r2SCAN+rVV10 predicts that BiInSe2 [R-3m, no. 166] has a mass per unit volume of 7.13 g cm⁻³, a ΔE vs. competing phases of 90 meV/atom, a cohesive energy of 3.08 eV per atom and a DOS(E_F) of 0.03 per eV per atom.